PbCdSeTe in R3m, rhombohedral, +1.2% (10-10) biaxial strain by PET-OMat-S (machine-learned potential) => strain energy 1.558 meV per atom, direction-averaged in-plane stress σip (positive for tension) 0.633 GPa
Ta2AlGe in Immm, orthorhombic by PW91 => N(E) within ~0.2 eV of EF 0.485 states/eV per atom, ⟨vF⟩ 5.310 10⁵ m/s
ZnSnO2 in P4/nmm, tetragonal by MACE-MPA-0 (machine-learned potential) (remark: doubtful: it includes the strain energy of another functional's geometry) => E_f -1.30 eV atom⁻¹
BiVAs2Br2 in Pmm2, orthorhombic by PBE+D3(BJ) => atomic volume 26.6 Å³ per atom